Zn substituting for Al near the a-Al₂O₃/a-InGaZn₄O₇ interface, 5.1 Å into the amorphous Al2O3 from interface 2, at a site bonded to 5 O
functional: r2SCAN
remark: one site in one model; shallow levels aren't counted
equilibrium trap charge state with E_F at E_v of a-InGaZn₄O₇: 0.00 e
equilibrium charge state at E_F = E_C in a-InGaZn₄O₇: -1 e